First-principles data

gaseous SnBr2⁻, doublet, anion of: tin dibromide by ωB97X-D3(BJ) -> Sn(center)–Br(ligand) distance 2.623 angstrom, Br–Sn–Br angle 97 deg
gaseous SnBrI2⁺, singlet, cation of: bromodiiodotin by ωB97X-D3(BJ) -> d(Sn–Br) 2.373 angstrom, Sn(center)–I(ligand) distance 2.541 angstrom, Br–Sn–I interatomic angle 118 deg, I–Sn–I angle 123 deg
gaseous SnBrI3⁺, doublet, cation of: bromotriiodotin by ωB97X-D3(BJ) -> d(Sn–Br) 2.389 angstrom, shortest central atom–ligand distance d(Sn–I) 2.561 angstrom, longest Sn–I distance from the central atom to a ligand 2.676 angstrom, θ_min(Br–Sn–I) 112 deg, ∠(Br–Sn–I)_max 119 deg, smallest angle subtended at tin by two bonded iodine atoms 74 deg
gaseous SnBr2I⁺, singlet, cation of: dibromoiodotin by ωB97X-D3(BJ) -> Sn(center)–Br(ligand) distance 2.366 angstrom, d(Sn–I) 2.536 angstrom, Br–Sn–Br angle 116 deg, Br–Sn–I interatomic angle 122 deg
gaseous SnBr, name: tin monobromide by ωB97X-D3(BJ) -> d(Sn–Br) 2.493 angstrom
gaseous SnBrI⁺, doublet, cation of: bromoiodotin by ωB97X-D3(BJ) -> d(Sn–Br) 2.529 angstrom, d(Sn–I) 2.754 angstrom, Br–Sn–I interatomic angle 70 deg